Benchmark for TiO2 (I41/amd)

### Lattice constant a
| source | value | notes |
|---|---|---|
| DFT (r2SCAN) | 5.913 Å | calculated |
| experiment | 5.36 Å | anatase, C-centred cell with 8 formula units |

### Lattice constant c
| source | value | notes |
|---|---|---|
| DFT (r2SCAN) | 8.355 Å | calculated |
| experiment | 9.53 Å | anatase, nonstandard C-centred cell, Z = 8, X-ray diffraction |